{"compound": "P in Si(001) at +2% strain under H at Δμ = −0.57 eV", "method": "VASP (PBE)", "surface energy [J/m²]": 0.836, "clearing potential [eV]": -0.959, "distance to a phase boundary [eV]": 0.39}
{"compound": "germanium in silicon (001) strained by −3.5% and exposed to chlorine at Δμ = −0.31 eV", "method": "VASP (PBE)", "surface energy [J/m²]": 0.689, "clearing potential [eV]": -0.796, "distance to a phase boundary [eV]": 0.49, "segregation energy [eV]": -0.0415}